Relaxed structures from a DFT study of the gas-phase ligand exchange NiCl2 + AlI3 → NiClI + AlClI2

They can include metastable forms and fragments. Learned potentials proposed many of the starting structures.

A free molecule (1 Cl, 1 I and 1 Ni atoms, triplet), relaxed in ωB97X-D3(BJ):
3
pbc="F F F"
Ni 0.064 0.071 0.028
Cl 1.391 1.371 0.951
I -1.455 -1.442 -0.98

The products' complex (1 Al, 2 Cl, 3 I and 1 Ni atoms, triplet), relaxed in ωB97X-D3(BJ):
7
pbc="F F F"
Ni 1.118 0.953 -0.151
Cl -1.329 1.312 -0.364
Cl 0.568 -1.095 -1.441
Al -1.013 -0.814 0.043
I 2.989 2.449 -0.273
I -2.886 -2.341 0.158
I 0.553 -0.466 2.028

The products' complex (1 Al, 2 Cl, 3 I and 1 Ni atoms, triplet), relaxed in ωB97X-V:
7
pbc="F F F"
Ni 1.089 0.929 -0.152
Cl -1.286 1.329 -0.346
Cl 0.604 -1.072 -1.418
Al -1.002 -0.811 0.058
I 2.951 2.454 -0.34
I -2.904 -2.331 0.109
I 0.548 -0.499 2.088

An intermediate (1 Al, 2 Cl, 3 I and 1 Ni atoms, triplet), relaxed in ωB97X-D3(BJ):
7
pbc="F F F"
Ni 1.148 0.369 0.959
Cl 2.942 0.87 1.946
Cl -1.313 -0.029 1.466
Al -1.059 -0.31 -0.683
I 0.972 -1.845 -0.52
I -2.949 -0.891 -2.082
I 0.259 1.836 -1.084

An intermediate (1 Al, 2 Cl, 3 I and 1 Ni atoms, triplet), relaxed in ωB97X-V:
7
pbc="F F F"
Ni 1.095 0.36 0.963
Cl 2.869 0.861 1.986
Cl -1.234 -0.012 1.471
Al -1.024 -0.306 -0.701
I 1.002 -1.885 -0.556
I -2.985 -0.89 -2.03
I 0.276 1.873 -1.132
